## cubic In2O3, bismuth substitutional on indium (Bi_In), charge +1, spin 1/2, on the In site with 6 O at a mean 2.19 Å, about C2 symmetry, nucleus: In with 6 O at 2.13 to 2.22 Å, 3.89 Å from the atom with the most spin, mean of 2 alike
HSE results
quadrupole coupling eQVzz/h of ¹¹⁵In: -102 MHz
field-gradient asymmetry η: 0.64
net spin on the atom (in its Voronoi cell): 0.002 electrons
net s spin on the atom (in its PAW sphere): 0.001 electrons
net d spin on the atom (in its PAW sphere): 0.001 electrons

## the aqueous cleavage of the Si-N bond of SiF2-NH in the ring SiF2NH(SiH2NH) (a cluster model of silicon nitride) by HF, 3 further explicit waters, etchant at 1 mol/L, associative path
r2SCAN-D4/SMD//B3LYP-D4 results
remark: this method missed its lab check; the change with temperature is unreliable; ωB97M-V's Si-N barriers are far below those from measured etch rates
log10 of the Eyring rate per bond in s⁻¹ (80 °C, 1 mol/L of etchant): 7.5

## Ge(100)-(2×1):Cl with one Cl on each dimer atom, etch step (*Ge)GeCl3 + Br(g) → *Ge• + GeBrCl3(g) (Br• breaking the last Ge-Ge back bond; once the site has reacted with 2 Cl2), 1.28 nm² cell
RPBE//r2SCAN+rVV10 results
remark: not checked against measurements; includes the strain of a crowded layer; without the halogen atom's spin-orbit coupling
adsorption energy before reaction (negative if bound): -0.02 eV
reaction energy (from the separated reactants to the separated products): -4.25 eV
reaction energy (from the separated reactants to the adsorbed products, before desorption): -4.04 eV

## polar orthorhombic Hf0.5Zr0.5O2 (space group Pca2₁), (101) film at +2% biaxial strain, one quasi-random Hf16Zr16O64 cell, uniform polarization reversal through the tetragonal structure
r2SCAN+rVV10 results
remark: the tetragonal structure is distorted
mean travel of the anions relative to the cations: 0.531 Å
effective charge of an anion over its travel: -1.94 e

## single O adatom on a MoSe2 monolayer
transition-state theory on rev-vdW-DF2 results
remark: the same calculation in r2SCAN+rVV10 missed its lab check on barriers; the prefactor is assumed, and may be tenfold off
rate per path of hopping in the easiest direction (25 °C): 2.8e-18 s⁻¹
rate per path of hopping in the easiest direction (100 °C): 4.4e-12 s⁻¹
rate per path of hopping in the easiest direction (250 °C): 5.6e-05 s⁻¹
rate per path of hopping in the easiest direction (400 °C): 0.51 s⁻¹

## HfO2(-111) (monoclinic, fluorinated surface, 18.3 F/nm²), ligand transfer F* + SiF2Cl2 → Cl* + SiF3Cl, which hands Cl to a top Hf atom (originally bonded to 5 F and 3 O), 1.31 nm² cell
HSE06-D3(BJ)//r2SCAN+rVV10 results
remark: not checked against measurements; other bonds change too; the product has a lower form; the starting site has a lower form; the surface is metastable, as it has a lower form
reaction energy (from the separated reactants to the separated products): 0.62 eV
desorption energy of the gaseous product: 0.78 eV

## reaction H2O* → OH* + H* on Si-terminated IrSi(011) (axes b < a < c) precovered with 5.1 OH per nm², 1.57 nm² cell
RPBE//rev-vdW-DF2 results
remark: it binds differently on the clean surface
energy of the transition state less that on the clean surface, both relative to the gas: 1.00 eV

## O interstitial in amorphous Ga-Zn-O (Ga:Zn = 5:1), charge -1, with O bonded to Ga at 1.82 Å, Ga at 1.87 Å, Zn at 1.97 Å
r²SCAN results
remark: a learned potential made the glass
Bader charge of that O: -1.29 e

## hydroxylated (0001) surface of hexagonal La2O3 with 10.0 OH groups per square nanometer, band of the O-H stretch of OH bonded to three La (the higher in wavenumber of 2 such; one mode per cell) at the reacting site before the step O-H* + O-HfCl3* → (O)2HfCl2* + HCl (earlier: HfCl4 binds at O-H and loses Cl as HCl), 1.2 nm² cell
rev-vdW-DF2 results
remark: such values missed their lab check in r2SCAN+rVV10; one of several forms of this termination
harmonic wavenumber: 3677 cm-1

## Cd-doped GaSb (F-43m, 5.5×10²⁰ cm⁻³, 3.12% of Ga sites substituted), periodic array of neutral dopants, at the undoped r2SCAN+rVV10 lattice, no spin-orbit coupling
TASK on r2SCAN geometries results
remark: not checked against measurements
band velocity relative to the undoped band's (corrected for the array's band folding, at the Fermi surface): 0.98
spectral weight kept by the unfolded band (at the Fermi surface): 91 %
share of the band on Cd (at the Fermi surface): 2.3 %
share of the band on the replaced atom before doping (at the Fermi surface): 0.7 %

## TaN (P-62m), palladium diffusion via vacancies, on Ta's site, paired with a vacancy of Ta
RPBE on r2SCAN geometries results
remark: not checked against measurements; may not be converged with the cell's size
solute-vacancy binding energy (positive if they attract): -0.09 eV

## thermal ALD of Cu on Cu(111) from [Cu(N,N'-diisopropylacetamidinate)]2, then (CH3)2NNH2, doses: 10 Pa for 2 s then 100 Pa for 10 s, with 5 s purges, iPr-amd: N,N'-diisopropylacetamidinate
a mean-field microkinetic model on rev-vdW-DF2 (worse than guessing on published processes) results
remark: this model missed its lab check; the precursor already loosens a ligand as it lands; the model has no sink for the precursor's carbon, so any that stays limits growth; unlimited, CVD-like growth from an endless supply of gas, with solid C favoured
net Cu growth per cycle (400 °C): 21000 atoms/nm²

## the reaction BH3* → BH2* + H* on Ir(111) precovered with 2.5 Me-amd per nm², 1.61 nm² cell, Me-amd: N,N'-dimethylacetamidinate
r2SCAN+rVV10//rev-vdW-DF2 results
remark: the same calculation in rev-vdW-DF2 missed its lab check on clean surfaces' barriers; no saddle was found on the path; the clean surface's cell may differ in width; the clean surface's value is doubtful; further bonds break past the saddle
energy of the proposed path's top less that on the clean surface, both relative to the gas: 0.20 eV

## alpha-Al2O3 (R-3c), vacancy–germanium defect pair (Vac_O–Ge_Al), net spin 0 μB at charge +3 and 1 μB at charge +2, in a metastable form at charge +2
HISS results
remark: one charge is never the lowest (negative U); the pair isn't bound at some charges; such values missed their lab check
emission width at 0 K (electron capture at charge +3): 0.75 eV
emission width at 0 K (hole capture at charge +2): 0.78 eV

## hexagonal BN, oxygen substitutional on nitrogen (O_N), net spin 0 μB at charge +1 and 1 μB at charge 0
HSE results
transition level above valence band (+1/0): 4.81 eV
transition level below conduction band (+1/0): 0.74 eV
experimental value: BN (h-BN, P63/mmc): defect level below the conduction band 0.6 eV (for O, donor, O on N site); BN (hexagonal, P63/mmc): defect level below the conduction band 0.56 eV (for O, donor, O on N site, temperature-dependent resistivity)

## rutile SnO2 (P42/mnm), interstitial Co, in the lowest form on its migration path
GGA-PBEsol results
remark: the supercell may bias an open shell's anisotropy; not checked against measurements
lowest principal value of the elastic dipole (positive if it expands the crystal) (charge +3, Fermi level at the valence band top): 1.8 eV
middle principal value of the elastic dipole (positive if it expands the crystal) (charge +3, Fermi level at the valence band top): 4.7 eV
highest principal value of the elastic dipole (positive if it expands the crystal) (charge +3, Fermi level at the valence band top): 14.4 eV